## amorphous Al2O3 with 7.2 OH per nm², reaction Mo(CO)6 → Mo(CO)5* + CO at a full inhibitor layer of (dimethylamino)trimethylsilane (bound by SiMe3(NMe2) + H* → SiC3H9* + C2H7N; 2.7 per nm²), less one molecule per cell,, 1.11 nm² cell, gas at 10 Pa
transition-state theory on r2SCAN+rVV10 results
remark: not checked against measurements; one patch of a glass that a learned potential made; the slab has a lower form; with estimated vibrations
Arrhenius activation energy for reaction from the adsorbed state (250 °C): 1.27 eV
log10 of the prefactor of the reaction from the adsorbed state in s⁻¹ at 250 °C: 11.4
log10 k_fwd (k_fwd in s⁻¹, adsorbed reactant) at 250 °C: -0.9
log10 k_r (reverse reaction, k_r in s⁻¹) at 250 °C: 4.4
log10 of the reactive sticking probability at 250 °C: -11.7

## clean W(100), one impact of a neutral 15 eV He atom, normally incident, aimed 1.18 Å from one top-layer W atom and 1.79 Å from another, substrate temperature 0 K, depths relative to the highest substrate atom, negative above it
r2SCAN molecular dynamics results
remark: one trajectory, not a mean
projectile kinetic energy E_k at time 0.5 fs: 14.95 eV
projectile kinetic energy E_k at time 2.9 fs: 14.82 eV
projectile kinetic energy E_k at time 5.3 fs: 14.49 eV
projectile kinetic energy E_k at time 7.8 fs: 13.54 eV
projectile kinetic energy E_k at time 10.5 fs: 9.57 eV
projectile kinetic energy E_k at time 11.1 fs: 8.63 eV

## fcc Rh(100) with one adsorbed Ta atom per cell, 116 Å² surface cell
r²SCAN results
avg. Rh-Ta bond length, deposit–substrate: 2.59 angstrom

## anatase TiO2 with 1 Sc for Ti and 1 Sb for Ti in 8 formula units, lowest arrangement found, stress-free, space group Cm, the ideal anatase cell's axes a ≤ b
GGA-PBEsol results
remark: the same calculation in r2SCAN+rVV10 missed its lab check; the cell is polar, so this may be a frozen ferroelectric's response
soft-mode frequency (E ∥ a): 21 cm-1
polar soft-mode frequency ω_SM along b: 51 cm-1
soft-mode frequency ω_s in the c direction: 316 cm-1
fractional soft-mode contribution to ε_ion along a: 0.93
soft-mode fraction of the ionic dielectric constant along b: 0.35
ratio of the soft-mode dielectric strength to the ionic permittivity along c: 0.20

## decomposition of chemisorbed or physisorbed SiCl₄ to surface-bound SiCl₃ and Cl on Ni/Si-terminated NiSi(111)
rev-vdW-DF2 results
d_TS(Si-Cl), breaking bond: 2.13 angstrom
rigid-slab imaginary frequency at the first-order saddle point, given as a positive number: 107 cm-1
net QTAIM charge on the adsorbate in the transition state: -0.22 e
zero-point energy correction to the forward activation energy: -0.02 eV

## alpha-quartz silica, S–F complex (S_O–Fᵢ), defect charge 0, C1 point symmetry
PBEsol at r2SCAN's lattice results
bond length r(F–Si) in the defect centre: 1.620 angstrom

## surface dissociation step N₂(ad) → 2 N(ad) on iridium(211) with a pre-existing fluorine coverage of 11.0 atoms per nm², slab area 1.09 × 10⁻¹⁴ cm² per cell
RPBE//rev-vdW-DF2 results
remark: the layer rearranges into a higher form than its reference, and a lower one may exist; the barrier may be too high, as the path starts above the reactants' lowest state
reverse reaction barrier with respect to separately adsorbed products: 0.62 eV

## the reaction SiBr3N(CH3)2* → SiBr2N(CH3)2* + Br* on Si-terminated TiSi(210) (axes b < c < a)
RPBE//rev-vdW-DF2 results
remark: the saddle is mainly another motion than the bond's breaking; the reactant is unbound in this method, so this means little
forward barrier E_a,fwd, referenced to the adsorbed reactant: 0.59 eV